First-principles data

Calculations on an O atom (bonded to 3 In and 1 Zn at 1.96 to 2.50 Å) in amorphous InGaZnO4 generated with a cooling rate of 3 K/ps (defect-free quenched configuration #6) with DFT-r2SCAN (remark: such values missed their lab check; a learned potential made the glass) yield a ¹⁷O C_Q of -2.62 MHz and a quadrupolar asymmetry parameter η_Q of 0.73.

Calculations on an O atom (bonded to 1 Ga and 2 Zn; 2.72 Å from the defect) at an O vacancy (charge 0; the missing O was bonded to 1 Ga and 3 Zn; nearest metals Zn at 1.4 Å, Zn at 1.8 Å, Zn at 1.9 Å, Ga at 3.0 Å and Zn at 3.4 Å) in Ga-Zn-O in the amorphous phase (Ga:Zn at. ratio 1:5) with DFT-r2SCAN (remark: such values missed their lab check; a learned potential made the glass; includes a lasting rearrangement of the glass) yield a ¹⁷O C_Q of 3.19 MHz and a quadrupolar asymmetry parameter η_Q of 0.72.

With DFT-r2SCAN, we obtain for an O atom (bonded to 3 In; 3.98 Å from the defect) at interstitial H (charge +1; as a hydroxyl; nearest metals Zn at 2.4 Å, Zn at 2.5 Å, Zn at 2.5 Å, Zn at 2.7 Å and In at 3.2 Å) in a-In–Ga–Zn–O with cation ratio In:Ga:Zn = 1:1:4 (remark: such values missed their lab check; a learned potential made the glass) a ¹⁷O C_Q of 3.90 MHz and a quadrupolar asymmetry parameter η_Q of 0.43.

With HSE06 on r²SCAN geometries, we obtain for an O atom (bonded to 2 In and 1 Ga at 1.93 to 2.16 Å) in amorphous In-Ga oxide (In:Ga = 2:1) (defect-free, quenched sample 5) (remark: such values missed their lab check; a learned potential made the glass) a ¹⁷O C_Q of 4.62 MHz.

With HSE06 on r²SCAN geometries, we obtain for an O atom (bonded to 3 Ga at 1.83 to 1.98 Å) (the lower in coupling of 2 such) in Ga-Zn-O in the amorphous phase (Ga:Zn at. ratio 5:1) (defect-free quenched configuration #7) (remark: such values missed their lab check; a learned potential made the glass) a ¹⁷O C_Q of 5.41 MHz.

Calculations on an O atom (bonded to 3 Ga; 2.85 Å from the defect) at an O vacancy (charge +2; the missing O was bonded to 2 In and 2 Ga; nearest metals Ga at 2.1 Å, In at 2.3 Å, Ga at 2.4 Å, In at 2.7 Å and Ga at 3.3 Å) in a-In–Ga–Zn–O with cation ratio In:Ga:Zn = 2:3:1 with HSE06 on r²SCAN geometries (remark: such values missed their lab check; a learned potential made the glass) yield a ¹⁷O C_Q of 6.35 MHz.

With DFT-r2SCAN, we obtain for an O atom (bonded to 2 Ga and 1 Zn at 1.84 to 2.01 Å) in a-In–Ga–Zn–O with cation ratio In:Ga:Zn = 1:3:6 (defect-free quenched configuration #5) (remark: such values missed their lab check; a learned potential made the glass) a ¹⁷O C_Q of 5.43 MHz and a quadrupolar asymmetry parameter η_Q of 0.76.

Calculations on an O atom (bonded to 4 In; 3.42 Å from the defect) at interstitial H (charge -1; as a hydroxyl; nearest metals In at 2.5 Å, In at 2.7 Å, In at 2.9 Å, In at 2.9 Å and In at 3.1 Å) in amorphous In2O3 with HSE06 on r²SCAN geometries (remark: such values missed their lab check; a learned potential made the glass; the structure isn't a minimum in HSE06; it may ionize in a larger cell; metals trap two of the electrons, and in HSE06 such forms are almost never as stable as charge +1) yield a ¹⁷O C_Q of 2.02 MHz.

With LAK on r²SCAN geometries, we obtain for an O atom (bonded to 2 In and 2 Zn; 2.91 Å from the defect) at interstitial H (charge +1; as a hydroxyl; nearest metals Ga at 2.4 Å, In at 2.6 Å, Zn at 2.9 Å, In at 3.1 Å and In at 3.2 Å) in a-In–Ga–Zn–O with cation ratio In:Ga:Zn = 5:1:6 (remark: such values missed their lab check; a learned potential made the glass) a ¹⁷O C_Q of 3.64 MHz.

Calculations on an O atom (bonded to 2 In and 1 Zn; 2.94 Å from the defect) at an O vacancy (charge +2; the missing O was bonded to 1 In, 1 Ga and 2 Zn; nearest metals Ga at 2.1 Å, Zn at 2.4 Å, In at 2.6 Å, Zn at 2.8 Å and In at 3.1 Å) in a-In–Ga–Zn–O with cation ratio In:Ga:Zn = 2:1:2 with HSE06 on r²SCAN geometries (remark: such values missed their lab check; a learned potential made the glass; includes a lasting rearrangement of the glass) yield a ¹⁷O C_Q of 5.14 MHz.

With DFT-r2SCAN, we obtain for an O atom (bonded to 2 In and 2 Zn; 2.96 Å from the defect) at an O vacancy holding one H (charge -1; as H on metal; the missing O was bonded to 2 In and 2 Zn; nearest metals Zn at 1.9 Å, In at 2.1 Å, In at 2.3 Å, Zn at 2.7 Å and Zn at 3.2 Å) in In-Zn-O in the amorphous phase (In:Zn at. ratio 1:2) (remark: such values missed their lab check; a learned potential made the glass; it may ionize in a larger cell; metals trap two of the electrons, and in HSE06 such forms are almost never as stable as charge +1) a ¹⁷O C_Q of 1.70 MHz and a quadrupolar asymmetry parameter η_Q of 0.88.

With DFT-r2SCAN, we obtain for an O atom (bonded to 3 Ga; 3.90 Å from the defect) at an O vacancy holding one H (charge -1; as H on metal; the missing O was bonded to 3 Ga; nearest metals Ga at 1.6 Å, Ga at 1.9 Å, Ga at 2.1 Å, Ga at 3.2 Å and Ga at 3.4 Å) in non-crystalline Ga2O3 (remark: such values missed their lab check; a learned potential made the glass; metals trap two of the electrons) a ¹⁷O C_Q of 6.36 MHz and a quadrupolar asymmetry parameter η_Q of 0.47.

Calculations on an O atom (bonded to 3 In at 2.05 to 2.21 Å) in a-In–Ga–Zn–O with cation ratio In:Ga:Zn = 5:1:3 (defect-free quenched configuration #6) with DFT-r2SCAN (remark: such values missed their lab check; a learned potential made the glass) yield a ¹⁷O C_Q of 5.91 MHz and a quadrupolar asymmetry parameter η_Q of 0.23.

With HSE06 on r²SCAN geometries, we obtain for an O atom (bonded to 1 In and 2 Ga at 1.83 to 2.09 Å) in a-In–Ga–Zn–O with cation ratio In:Ga:Zn = 1:4:1 (defect-free quenched configuration #5) (remark: such values missed their lab check; a learned potential made the glass) a ¹⁷O C_Q of 5.95 MHz.

With LAK on r²SCAN geometries, we obtain for an O atom (neighbours Zn at 1.85 Å (which has 3 O), Ga at 1.87 Å (4 O), Ga at 1.91 Å (4 O); 1.99 Å from the defect) at an O vacancy (charge +2; the missing O was bonded to 1 Ga and 2 Zn; nearest metals Zn at 1.8 Å, Ga at 1.9 Å, Zn at 2.2 Å, Ga at 3.1 Å and Zn at 3.4 Å) in amorphous Ga-Zn oxide (Ga:Zn = 1:2) (remark: such values missed their lab check; a learned potential made the glass; includes a lasting rearrangement of the glass) a ¹⁷O C_Q of 5.66 MHz and a quadrupolar asymmetry parameter η_Q of 0.17.

Calculations on an O atom (bonded to 4 In; 3.39 Å from the defect) at interstitial H (charge +1; as a hydroxyl; nearest metals In at 2.5 Å, In at 2.6 Å, In at 2.6 Å, In at 2.7 Å and In at 3.2 Å) in amorphous In-Ga-Zn oxide (In:Ga:Zn = 10:1:1) with DFT-r2SCAN (remark: such values missed their lab check; a learned potential made the glass) yield a ¹⁷O C_Q of -2.37 MHz and a quadrupolar asymmetry parameter η_Q of 0.64.